Simulation summary

## Sr$_{4}$Mg$_{4}$Co$_{3}$Sn(PO$_{4}$)$_{8}$ (P1, #1)
r2SCANh results
remark: the magnetic order is undecided
magnetization M: 0.06 μB per atom

## CaTa$_{2}$Ru$_{3}$ (P-3m1, #164)
DFT (r2SCAN) results
magnetization M: 0.00 μB per atom